Calculations on CaZr2Ir2 (space group I4/mmm) with DFT-r2SCAN yield a shear modulus G of 33 GPa and a modulus of elasticity of 91 GPa.